Within HSE06, K at the Zn position in ordered Mg0.125Zn0.875Se in F-43m (an ordered alloy, on the 4b site with 4 Se neighbours at a mean 2.47 Å) (remark: may be too deep; a lower state may be missing; the host's gap may be too narrow; a less sure level; not checked against measurements) is found to have a (+/0) donor level above the valence band of 0.24 eV, a (+/0) donor level below the conduction band of 2.26 eV, a (0/-) acceptor level above the valence band of 0.51 eV and a (0/-) acceptor level below the conduction band of 1.99 eV.
Co at the Si position in 3C-SiC in F-43m (net spin 3 μB at charge 0 and 4 μB at charge -1, in a metastable form at charge 0) was studied in DD-r2SCAN (remark: the spin is unsure), where its (0/-) acceptor level above the valence band equals 1.09 eV and its (0/-) acceptor level below the conduction band equals 1.51 eV.
K at the Al position in ordered AlSb0.125As0.875 in F-43m (an ordered alloy, on the 16e site with 4 As neighbours at a mean 2.48 Å) was studied in HSE06 (remark: a less sure level), where its (0/-) acceptor level above the valence band equals 0.57 eV and its (0/-) acceptor level below the conduction band equals 1.09 eV.
Ce at the Mo position in rhombohedral MoS2 was studied in r2SCAN+rVV10 with HSE06 band edges (remark: less sure for a partly filled d or f shell; not checked against measurements), where its (-/2-) double acceptor level above the valence band equals 0.52 eV and its (-/2-) double acceptor level below the conduction band equals 0.91 eV.
I at the S position in zinc blende CdS was studied in r2SCAN with HSE06 band edges + a hydrogenic model with r2SCAN's band mass (remark: this method missed its lab check), where its (+/0) donor level above the valence band equals 2.08 eV and its (+/0) donor level below the conduction band equals 0.03 eV. As measured, CdS (P63mc) has a defect level below the conduction band of 32.1 meV (for I, donor) and a defect level below the conduction band of 32.1 meV (for I, donor, S site).
Within dielectric-dependent range-separated hybrid r2SCAN, In_Si point defect in suspended monolayer WSi2N4 (remark: an unsure charge correction; such values missed their lab check) is found to have a (-/2-) double acceptor level above the valence band of 2.96 eV, a (-/2-) double acceptor level below the conduction band of 0.30 eV and a vacuum-referenced (-1/-2) charge transition level of -2.83 eV.
Pt at the Zn position in sphalerite (ZnS) was studied in HSE06 (remark: spin-orbit coupling matters here, and is left out; less sure for a partly filled d or f shell; the host's gap may be too narrow), where its (+/0) donor level above the valence band equals 0.78 eV, its (+/0) donor level below the conduction band equals 2.60 eV, its (0/-) acceptor level above the valence band equals 1.95 eV, its (0/-) acceptor level below the conduction band equals 1.43 eV, its (-/2-) double acceptor level above the valence band equals 2.92 eV and its (-/2-) double acceptor level below the conduction band equals 0.45 eV.
Ag at the Sb position in stibnite Sb2S3 (on the 4c site with 6 S neighbours at a mean 2.84 Å) was studied in r2SCAN+rVV10 with HSE06 band edges (remark: a lower state may be missing; less sure for a partly filled d or f shell), where its (2+/0) transition level above the valence band equals 0.34 eV and its (2+/0) transition level below the conduction band equals 1.48 eV.
N on O's site next to Sn on In's site in InGaZnO4 in P2/m (with its cations ordered, on the In site with 6 O neighbours at a mean 2.19 Å and the O site with 3 In + 1 Zn neighbours at a mean 2.12 Å, net spin 2 μB at charge +2 and 1 μB at charge +1, in a metastable form at charge +1) was studied in r2SCAN (remark: one charge is never the lowest (negative U); the pair isn't bound at some charges; one charge would lose its carrier to a band; this method missed its lab check), where its (2+/+) double donor level above the valence band equals -0.36 eV and its (2+/+) double donor level below the conduction band equals 2.15 eV.
Na on Bi's site in Aurivillius-phase SrBi2Ta2O9 in Cmc21 was studied in DD-RSH-CAM, where its (3+/+) transition level above the valence band equals 1.57 eV and its (3+/+) transition level below the conduction band equals 2.87 eV.
Al on Si's site next to Se on Si's site in diamond cubic Si in Fd-3m (in its lowest form at each charge) was studied in HSE06, where its (+/0) donor level above the valence band equals 0.91 eV, its pressure coefficient of the energy separation from the VBM up to the (+1/0) level equals -5 meV/GPa and its pressure dependence of the (+1/0) level depth below EC, d(EC − ET)/dP equals -13 meV/GPa.
Pd at the Sr position in tausonite (SrTiO3) was studied in HSE06 (remark: less sure for a partly filled d or f shell; a charge may not be stable; the host's gap is unsure), where its (2+/+) double donor level above the valence band equals 0.94 eV, its (2+/+) double donor level below the conduction band equals 2.39 eV, its (+/0) donor level above the valence band equals 1.11 eV and its (+/0) donor level below the conduction band equals 2.22 eV.
An O-vacancy complex in C in Fd-3m (net spin 0 μB at charge +2 and 1 μB at charge +1) was studied in DD-r2SCAN (remark: may be a broken-symmetry spin state), where its (2+/+) double donor level above the valence band equals 0.19 eV and its (2+/+) double donor level below the conduction band equals 5.40 eV.
Within HSE06, a pair made of Fe at the Ga position and a H interstitial defect in beta-Ga2O3 (in its lowest form at each charge) (remark: the pair may not be bound; not checked against measurements) is found to have a (2+/+) double donor level above the valence band of 0.31 eV, a pressure coefficient of the energy separation from the VBM up to the (+2/+1) level of 13 meV/GPa and a pressure dependence of the (+2/+1) level depth below EC, d(EC − ET)/dP of 34 meV/GPa.
A pair made of La at the Zr position and the O vacancy in ordered Hf0.5Zr0.5O2 in Pc (on the O site with 1 Hf + 2 Zr neighbours at a mean 2.11 Å, net spin 0 μB at charge +1 and 1 μB at charge 0) was studied in HSE06, where its (+/0) donor level above the valence band equals 3.94 eV and its (+/0) donor level below the conduction band equals 1.67 eV.
A pair made of Mn at the Ga position and a Li interstitial defect in wurtzite GaN in P6_3mc (in its lowest form at each charge) was studied in DD-r2SCAN (remark: not checked against measurements), where its (+/0) donor level above the valence band equals 1.31 eV, its pressure coefficient of the energy separation from the VBM up to the (+1/0) level equals 13 meV/GPa and its pressure dependence of the (+1/0) level depth below EC, d(EC − ET)/dP equals 24 meV/GPa.